| compound | symmetry | case | theory | lowest optical-branch frequency at the BZ center (negative for an imaginary mode) [cm^-1] |
|---|---|---|---|---|
| WSiC2 | R3m | - | DFT-PBEsol | 133.3 |
| KHI2 | I4/mcm | -1.5% biaxial strain in the (001) plane | hybrid DFT (HSE06) | 24.50 |